Relaxed structures from a DFT study of La on Hf's site in a stack of amorphous HfO2 between Ru(0001) electrodes

They can include metastable forms and reference structures, such as a clean host or a free molecule. Learned potentials proposed many of the starting structures, and made any amorphous part.

A periodic cell (Hf43O86Ru75), relaxed in HSE06:
204
Lattice="9.7515 0 0 0.3751 9.7442 0 0.8912 0.2495 27.3937" pbc="T T T"
Ru 3.057 3.491 0.04
Ru 5.869 4.181 0.045
Ru 9.558 0.333 0.072
Ru 2.378 0.965 0.08
Ru 7.659 2.3 0.067
Ru 8.388 4.81 0.097
Ru 9.165 7.407 0.058
Ru 2.008 8.124 0.057
Ru 0.49 2.837 0.173
Ru 3.931 0.5 2.032
Ru 6.535 1.156 2.014
Ru 4.669 3.106 2.025
Ru 2.797 5.08 1.998
Ru 5.412 5.738 1.993
Ru 8.028 6.354 2.041
Ru 0.918 6.994 2.049
Ru 3.562 7.653 2.009
Ru 6.178 8.311 1.999
Ru 9.163 1.795 2.132
Ru 9.922 4.415 2.136
Ru 8.778 8.947 2.055
Ru 1.685 9.604 2.059
Ru 2.044 2.45 2.167
Ru 7.309 3.736 2.159
Ru 5.781 4.244 4.136
Ru 9.534 0.275 4.188
Ru 2.462 0.913 4.179
Ru 5.07 1.568 4.152
Ru 7.671 2.207 4.187
Ru 0.538 2.882 4.195
Ru 3.193 3.593 4.154
Ru 8.43 4.878 4.187
Ru 1.34 5.515 4.167
Ru 3.946 6.134 4.151
Ru 6.552 6.792 4.157
Ru 9.188 7.444 4.182
Ru 2.051 8.089 4.175
Ru 4.694 8.756 4.159
Ru 7.296 9.381 4.17
Ru 2.09 2.457 6.232
Ru 4.705 3.108 6.223
Ru 3.576 7.657 6.247
Ru 3.93 0.477 6.305
Ru 6.561 1.147 6.3
Ru 9.181 1.793 6.283
Ru 7.274 3.761 6.259
Ru 9.929 4.42 6.261
Ru 2.814 5.073 6.267
Ru 5.438 5.708 6.297
Ru 8.066 6.356 6.306
Ru 0.941 7.011 6.289
Ru 6.169 8.296 6.304
Ru 8.783 8.954 6.345
Ru 1.658 9.614 6.283
Ru 0.684 2.885 8.239
Ru 3.238 3.572 8.206
Ru 5.104 1.666 8.299
Ru 7.611 2.303 8.285
Ru 5.767 4.157 8.282
Ru 8.438 4.704 8.301
Ru 1.304 5.436 8.335
Ru 2.122 8.153 8.25
Ru 4.62 8.714 8.345
Ru 9.518 0.256 8.387
Ru 2.393 0.976 8.36
Ru 3.9 6.109 8.427
Ru 6.631 6.827 8.359
Ru 9.278 7.449 8.362
Ru 7.172 9.43 8.367
O 1.555 2.086 10.041
O 8.602 3.652 10.153
O 7.251 6.984 10.321
O 6.256 0.214 10.395
O 1.118 5.255 10.443
O 9.657 7.477 10.47
O 3.581 5.844 10.63
O 9.077 0.289 10.677
Hf 1.962 7.218 10.738
Hf 2.645 3.727 10.905
Hf 8.758 5.603 11.003
Hf 4.653 9.801 11.01
Hf 9.553 2.165 11.071
Hf 5.532 6.195 11.063
Hf 8.029 8.752 11.297
O 3.951 1.991 11.466
O 6.873 4.827 11.679
O 2.793 8.907 11.719
O 5.591 8.098 11.817
O 1.112 3.302 12.166
O 8.446 7.15 12.569
O 3.516 4.101 12.725
O 1.775 6.563 12.732
O 8.964 1.936 13.031
O 9.001 4.817 13.075
O 5.262 6.015 13.136
O 4.331 0.198 13.361
O 7.453 9.448 13.361
Hf 4.2 2.304 13.569
O 2.169 1.626 13.717
O 6.25 2.681 13.665
Hf 7.004 4.645 13.711
Hf 2.673 9.355 13.737
Hf 9.844 6.564 13.912
Hf 5.84 8.003 13.879
Hf 3.333 5.697 13.956
Hf 0.648 3.034 14.162
O 3.796 7.697 14.326
O 0.853 8.504 14.271
Hf 7.696 1.314 14.471
O 1.385 5.085 14.73
O 7.005 6.44 14.819
O 8.22 3.63 15.142
O 4.36 4.442 15.137
O 9.693 1.392 15.466
O 4.397 1.797 15.585
O 1.989 3.088 15.91
O 9.455 6.653 15.939
O 5.874 8.608 15.851
O 2.55 9.758 15.963
Hf 10.487 8.579 16.307
O 7.159 1.569 16.381
O 8.462 8.894 16.365
Hf 4.557 9.858 16.699
Hf 3.932 3.417 16.808
O 2.05 7.149 16.812
Hf 7.262 7.16 16.77
Hf 1.008 5.222 16.977
Hf 1.173 1.732 17.145
Hf 7.751 3.346 17.185
O 9.805 3.427 17.483
O 7.543 5.326 17.619
O 2.899 4.933 17.717
O 5.279 6.598 17.677
O 5.669 3.628 17.818
Hf 7.568 0.279 18.045
O 3.101 1.796 17.993
O 10.381 9.779 18.045
O 5.551 0.651 18.138
O 3.826 8.938 18.312
Hf 3.353 6.991 18.363
O 10.012 6.029 18.553
O 7.422 8.123 18.582
O 7.965 2.133 18.787
Hf 5.965 5.255 19.053
Hf 4.34 0.776 19.763
O 4.241 6.073 20.048
O 2.27 7.592 20
O 8.606 9.754 20.13
O 7.336 6.157 20.291
Hf 10.697 9.127 20.376
O 1.687 4.639 20.472
Hf 9.736 5.572 20.463
O 5.453 8.734 20.509
O 8.488 3.993 20.561
O 10.292 1.541 20.717
O 5.6 4.093 20.707
Hf 7.41 8.132 20.75
O 6.098 1.352 20.841
O 3.128 9.734 20.848
Hf 8.262 2.024 20.887
O 9.471 7.593 20.892
O 3.639 2.411 20.983
Hf 3.373 4.513 21.386
Hf 3.913 7.764 21.441
Hf 6.974 5 22.045
Hf 2.019 1.448 22.187
O 5.794 6.786 22.233
Hf 5.335 2.334 22.406
O 1.248 9.267 22.378
O 8.909 5.611 22.544
O 2.924 6.211 22.465
O 7.296 3.022 22.574
O 2.141 3.42 22.843
O 7.567 8.522 22.829
O 8.668 1.117 22.856
O 4.848 4.21 23.02
O 3.982 1.083 23.123
O 4.028 8.296 23.431
Hf 9.342 8.986 23.64
O 6.977 5.355 24.143
O 10.375 7.301 24.122
Hf 6.178 7.458 24.155
O 1.72 1.272 24.26
Hf 2.652 6.854 24.367
Hf 8.032 2.145 24.478
O 9.405 3.614 24.499
Hf 9.126 5.73 24.543
O 6.031 2.323 24.596
Hf 1.694 3.236 24.822
Hf 3.871 9.911 24.847
Hf 5.398 4.295 25.048
O 4.609 6.273 25.114
O 1.629 5.304 25.185
O 7.97 7.37 25.197
O 8.505 0.315 25.288
O 5.668 9.067 25.297
O 3.621 3.491 25.395
O 2.564 8.528 25.476
Ru 5.968 1.894 27.348
Ru 4.779 6.362 27.31
Ru 7.522 7.042 27.297
Ru 8.248 9.699 27.348
Ru 2.087 5.658 27.364
Ru 5.573 9.019 27.352
